A S-on-O substitution (next to 3 Ni) in Zn2Ni3O8 (C2/m) (with 6.25% sulfur) was studied in hybrid DFT (HSE06), where its theoretical widest gap in the density of states around EF equals 0.532 eV, its theoretical energy gap between occupied and unoccupied states equals 0.348 eV, its total spin magnetic moment of the cell equals 2 μB and its maximum atom-resolved spin moment equals 0.778 μB. Within hybrid DFT (HSE06), CrTi2Hf2N4 (Cm) is found to have a magnetic moment per atom of 0.1 μ_B/atom.